Compound  Space group  Functional  Remark  Energy of mixing from SnSiC2 and SnGeC2 in the R3m structure [meV/atom]
Sn3Si2GeC6  Cm  HSEsol  doubtful: it includes the strain energy of another functional's geometry  -3.510